Simulation summary

r2SCAN + spin-orbit coupling gives AgRhS₂ (R-3m) (remark: The undoped crystal's own electrons and holes change the coefficient by 10 μV/K or more up to 10¹⁸ per cm³ at 600 K and up to 10¹⁹ at 900 K, and the second set's often at heavier doping and lower temperature too. Those values, of which some even have their sign reversed, hang on the gap, and on giving electrons and holes the same relaxation time. r2SCAN usually makes a gap too narrow. HSE06 gives these bands a gap of 1.64 eV) an electrical conductivity per relaxation time σ/τ of the undoped material at 600 K of 0.0045 ×10¹⁸ per Ω m s and an electrical conductivity per relaxation time σ/τ of the undoped material at 900 K of 0.15 ×10¹⁸ per Ω m s.
DFT (r2SCAN) gives Ag₂AuAlF₆ (C2/m) a static dielectric constant of 7.
DFT (r2SCAN) gives Ag₂CuSbS₄ (I-42m) (remark: without LO-TO splitting) a highest-frequency Γ mode without LO–TO splitting of 327 cm^-1.
r2SCAN + spin-orbit coupling gives conduction electrons in KLiYF₅ (P2₁/c) a max. power factor/τ (T = 300 K) of 3.3 ×10¹⁰ W/(m K² s), a max. power factor/τ (T = 600 K) of 9.4 ×10¹⁰ W/(m K² s) and a max. power factor/τ (T = 900 K) of 15 ×10¹⁰ W/(m K² s).
DFT (r2SCAN) predicts that Cu₄CrSe₄ (I-42m) has an upper limit of the phonon spectrum of 278 cm^-1, a mean phonon frequency of 146 cm^-1, a first-moment Debye temperature of 279 K, a maximum phonon gap width Δω_max of 53 cm^-1, a ZPE of 27.1 meV/atom and a gravimetric heat capacity at constant volume (298 K) of 0.344 kJ/(kg K).
r2SCAN + spin-orbit coupling gives hole-type charge carriers in InB₅O₈(OH)₂ (C2) (remark: The holes are so heavy that they may hop rather than move in bands, which the calculation assumes) a max. power factor/τ (T = 300 K) of 12 ×10¹⁰ W/(m K² s), a max. power factor/τ (T = 600 K) of 14 ×10¹⁰ W/(m K² s) and a max. power factor/τ (T = 900 K) of 15 ×10¹⁰ W/(m K² s).
DFT (r2SCAN) predicts that LaScGe₂O₇ (C2) (at T = 300 K) has a 100 × F_cubic/F_harmonic at classical thermal displacements of 15, a Γ_4ph as a percentage of Γ_total for heat-carrying phonons of 13 and a percentage contribution of tunneling to thermal conductivity of 9.
r2SCAN + spin-orbit coupling predicts that SrB2C2 (I4/mcm) (remark: The undoped crystal's own electrons and holes change the coefficient by 10 μV/K or more up to 10¹⁸ per cm³ at 600 K and up to 10¹⁹ at 900 K, and the second set's often at heavier doping and lower temperature too. Those values hang on the gap, and on giving electrons and holes the same relaxation time. r2SCAN usually makes a gap too narrow. HSE06 gives these bands a gap of 0.85 eV) has a S_undoped(300 K) with DOS scattering of -63 μV/K, a S_undoped(600 K) with DOS scattering of -184 μV/K and a S_undoped(900 K) with DOS scattering of -215 μV/K.